Q: What does MEAM (force field) give for orthorhombic MnFe3 (space group Pmma, orthorhombic)?
A: The shear modulus (Hill average) is 78.16 GPa, the Young's modulus (Hill average) is 201.2 GPa, the highest zone-centre vibration of the computed cell is 281.0 cm⁻¹, the energy relative to the Fm-3m order is 0.507 meV/atom, the Poisson's ratio (Hill average) is 0.287 and the longitudinal speed of sound in a polycrystal is 5.788 km/s.

Q: What does DFT (PBEsol) give for antifluorite Li2Se (space group Fm-3m, cubic)?
A: The shear modulus (Hill average) is 26.97 GPa, the Young's modulus (Hill average) is 64.45 GPa, the elastic constant C11 is 68.45 GPa, the elastic constant C12 is 18.59 GPa and the elastic constant C44 is 28.41 GPa.

Q: What does PET-OMat-S (machine-learned potential) give for trigonal InGa5PSb5 (space group P3m1, trigonal)?
A: The shear modulus (Hill average) is 25.81 GPa, the Young's modulus (Hill average) is 64.79 GPa, the elastic constant C11 is 80.50 GPa, the elastic constant C12 is 26.34 GPa, the elastic constant C13 is 22.52 GPa and the elastic constant C33 is 94.11 GPa.

Q: What does PET-OMat-S (machine-learned potential) give for tetragonal RuNi3Cu4 (space group P-4m2, tetragonal)?
A: The shear modulus (Hill average) is 61.68 GPa, the Young's modulus (Hill average) is 165.5 GPa, the elastic constant C11 is 220.3 GPa, the elastic constant C12 is 141.6 GPa, the elastic constant C13 is 157.1 GPa and the elastic constant C33 is 216.0 GPa.